monoclinic ordered Hf0.5Zr0.5Cl4 [P2] | GGA-PBEsol (remark: doubtful) | effective mass of electrons 5.36 mₑ
monoclinic InGaAlSbAs2 [C2] | GGA-PBEsol (remark: doubtful: the gap is so narrow that the bands may be inverted) | effective mass of electrons 0.03 mₑ
orthorhombic ordered Sn0.5Ge0.5Se [Pmc21], free-standing 2D crystal, 2L | rev-vdW-DF2 (remark: doubtful) | effective mass of electrons 0.44 mₑ
monoclinic Y3Sc2InN6 [Cm] | GGA-PBE | effective mass of electrons 0.26 mₑ
trigonal MgZn2S2Se [P3m1] | GGA-PBEsol | effective mass of electrons 0.16 mₑ
HfSiO4 [I41md] | r²SCAN | effective mass of electrons 1.43 mₑ
orthorhombic Cd3ZnTeSe3 [Amm2] | GLLB-SC | effective mass of electrons 0.09 mₑ
cubic Sr3CdF8 [Pm-3m] | GGA-PBEsol | effective mass of electrons 0.55 mₑ
W2SSe3 [P21/m], sheet, 1 layer | GLLB-SC | effective mass of electrons 0.40 mₑ
Sn2SiGeO8 [Immm] | GGA-PBE | effective mass of electrons 0.21 mₑ
triclinic La4Sc3InO12 [P-1] | GGA-PBEsol | effective mass of electrons 1.88 mₑ
tetragonal CuI, free-standing 2D crystal, 2L | PBE+D3(BJ) | effective mass of electrons 0.27 mₑ
tetragonal Sr4HfZrTi2O12 [I4/mmm] | GGA-PBE | effective mass of electrons 0.66 mₑ
monoclinic BeZnCdTe3 [Cc] | GGA-PBE | effective mass of electrons 0.12 mₑ
CdMnBrCl3, free-standing 2D crystal | GGA-PBEsol | effective mass of electrons 0.90 mₑ
rhombohedral Li4PCl [R-3m] | GGA-PBE | effective mass of electrons 0.34 mₑ
InGaSe2 [P63mc] | r2SCAN+rVV10 | effective mass of electrons 0.11 mₑ
rhombohedral BiSbSe2Te [R3m] | r2SCAN+D4 | effective mass of electrons 0.14 mₑ
hexagonal ordered In0.5Ga0.5S [P63mc], free-standing 2D crystal, 4L | rVV10 | effective mass of electrons 0.21 mₑ
monoclinic Al4As2PSb [Pm] | GGA-PBEsol (remark: doubtful) | effective mass of electrons 0.22 mₑ
cubic ordered BaTe0.75S0.25 [Pm-3m] | GGA-PBEsol | effective mass of electrons 0.36 mₑ
tetragonal ordered Ti0.5Zr0.5O2 [P4/nbm] | vdW-DF-cx | effective mass of electrons 3.09 mₑ
rhombohedral GeCrTe3 [R-3], free-standing 2D crystal, 2L | r2SCAN+rVV10 | effective mass of electrons 0.32 mₑ
orthorhombic Ga3AlP3Sb [Pmm2] | GGA-PBEsol (remark: doubtful) | effective mass of electrons 0.20 mₑ
α-HgI2, free-standing 2D crystal, 3L | DFT-LDA | effective mass of electrons 0.26 mₑ
monoclinic HfSn2GeSi2N8 [Pm] | GLLB-SC | effective mass of electrons 0.33 mₑ
monoclinic ordered Sn0.5Si0.5O2 [C2] | mBJ | effective mass of electrons 0.90 mₑ
monoclinic InGa5Se6 [Cm] | DFT-LDA | effective mass of electrons 0.09 mₑ
monoclinic MgP2SnS6 [C2] | r2SCAN+rVV10 | effective mass of electrons 0.82 mₑ
Pb6S5Se [P2/m] | GGA-PBEsol (remark: doubtful) | effective mass of electrons 0.14 mₑ
monoclinic ScInGa2Al2N6 [Cm] | GGA-PBEsol | effective mass of electrons 0.24 mₑ
In3AlP3Sb [Pmm2] | r²SCAN | effective mass of electrons 0.09 mₑ